N on O's site next to a vacancy of In in InGaZnO4 (space group P2/m) (Ga and Zn ordered in rows, charge +4, C1 symmetry, local vibrational mode: the 5th highest of 5, mostly of atoms other than the defect's N) was studied in DFT-r2SCAN (remark: the structure may be metastable in r2SCAN; may lie within the host's longitudinal optical band), where its modal KE fraction (O neighbour, 1.30 Å from defect N) equals 0.36, its modal KE fraction (O neighbour, 1.24 Å from defect N) equals 0.33, its modal KE fraction (O neighbour, 1.23 Å from defect N) equals 0.18 and its kinetic energy distribution (KED) fraction for the N atom in the defect equals 0.07.
Within r2SCAN+rVV10, HfCl4 adsorbed on a full inhibitor layer of methanethiol (bound by MeSH → CH3S* + ½ H2; 6.3 per nm²) on bare Ru(0001) (1.57 nm² cell) (remark: not checked against measurements; the inhibitors move aside, over an unknown barrier) is found to have an E_ads of the molecule (negative = bound) of -1.24 eV.
Tin at the silicon position adjacent to a native oxygen interstitial in quartz (O2Si) (space group No. 154) (charge +2, spin 1, about C1 symmetry, nucleus: Sn with 5 O at 1.88 to 2.39 Å, part of the defect, 3.42 Å from the atom with the most spin) was studied in PBEsol on HSE06 geometries, where its net unpaired spin inside the atomic Voronoi polyhedron equals 0.000 electrons.
Within DFT-r2SCAN, an O atom (of a hydroxyl; neighbours In at 2.14 Å (which has 6 O), In at 2.34 Å (6 O), In at 2.43 Å (5 O); H at 0.969 Å; 0.97 Å from the defect) at interstitial H (charge +1; as a hydroxyl; nearest metals In at 2.5 Å, In at 2.8 Å, In at 2.9 Å, In at 3.1 Å and In at 3.1 Å) in amorphous phase of In-Ga-Zn-O with 3:1:1 cation stoichiometry (remark: such values missed their lab check; a learned potential made the glass) is found to have a ¹⁷O NMR quadrupolar coupling parameter C_Q of -5.84 MHz and a η (EFG) of 0.77.
Within r2SCAN ΔSCF, C on O's site in monoclinic HfO2 (space group P21/c) (charge -2, on the O site with 4 Hf at 2.14 to 2.25 Å, atom: Hf with 6 O at 2.08 to 2.31 Å and 1 C at 2.10 Å, 2.1 Å from the defect) (remark: such values missed their lab check, which had only other elements; the frozen core may make Hf's shifts 10 to 20% too large) is found to have a binding-energy shift of the Hf 4f photoemission peak from its position in the defect-free material of -1.48 eV, a Hf 4f BE shift due to initial-state effects, relative to the perfect lattice of -1.14 eV and a final-state term of the Hf 4f CLS (referenced to the defect-free bulk) of -0.34 eV.
The lithium interstitial in diamond cubic Si (most stable configuration of each charge state) was studied in DFT-HSE06, where its triply degenerate eigenvalue of the elastic dipole tensor (q = +1, E_F = E_v, > 0 for dilatation of the crystal) equals 3.8 eV.
Within r2SCAN on HSE06 geometries, interstitial Fe in beta-Si3N4 (space group P63/m) (charge +2, spin 2, about Ci symmetry, nucleus: Fe with 6 N at 2.38 Å, part of the defect and with the most spin) is found to have a net unpaired spin inside the atomic Voronoi polyhedron of 3.646 electrons.
Within DFT-HSE06, Cr on Ga's site in β-Ga2O3 (space group C2/m) (on the 4i site with 6 O neighbours at a mean 2.00 Å) (remark: this method missed its lab check) is found to have a maximum stable charge state of 1 e and a lowest value of q among the stable charge states of 0.00 e.
A surface Al atom (bonded to 5 O; 1.5 Å below the adsorbate-free surface's top heavy atom; one of 2 alike) beside the adsorbed product of the step HfCl3* → HfCl2* + Cl* (earlier: HfCl4 dissociates at its bond to Cl) on Al2O3(0001) (α phase, clean surface) (adsorption density 0.73 nm⁻²) was studied in HSE06 ΔSCF on r2SCAN+rVV10 geometries (remark: its lab check passed, but had no case like this; the product may have lower forms), where its XPS chemical shift of Al 2p3/2 from the substrate component equals 0.23 eV.
an O-vacancy defect close to the Al2O3-on-GaAs(001) interface (GaAs termination: Ga) (0.1 Å into the amorphous Al2O3 from interface 1, the upper cation-terminated (001) face of GaAs against Al2O3, total charge +2, reaction: H in the O vacancy + H on a nearby anion → the vacancy + H2) was studied in DFT-r2SCAN (remark: one path at one site in one model; the reactants have a lower arrangement; only H's modes are counted, with one too many at the saddle; not checked against measurements), where its zero-point energy contribution to the forward reaction barrier for hydrogen (¹H) equals -0.115 eV, its zero-point energy correction to the forward activation energy, with deuterium equals -0.082 eV, its ZPE(transition state) − ZPE(final state) for hydrogen equals -0.010 eV, its zero-point contribution to the barrier of the back reaction with deuterium equals -0.007 eV, its zero-point energy of the products minus that of the reactants, with hydrogen equals -0.105 eV and its zero-point vibrational energy (ZPVE) correction to the energy of reaction, deuterium case equals -0.074 eV.
CH2CNC* → CH2C* + CN* on Co(0001) was studied in r2SCAN+rVV10//rev-vdW-DF2 (remark: not checked against measurements), where its reaction energy with each species adsorbed separately equals -1.02 eV.
the reaction SiCl(CH3)3* → SiCl(CH3)2* + CH3* on Mo(110) was studied in RPBE//rev-vdW-DF2 (remark: the path may rise further; only an estimate, as no saddle converged; a reactant or product has no intact minimum; further bonds break past the saddle; the reactant is unbound in this method, so this means little), where its intrinsic activation energy of the surface step, from the adsorbed reactant equals 0.79 eV.
a near-interface Ga dangling bond backed by three N, Si3N4 on GaN(1-100) (0.7 Å into the GaN from interface 1, total charge 0, reaction: Ga• + H2 → Ga-H + H) was studied in DFT-r2SCAN (remark: one path at one site in one model; not checked against measurements), where its E_IS relative to neutral DB + H2(g) equals 0.56 eV and its ΔE of reaction, isolated reactants to isolated products equals 1.63 eV.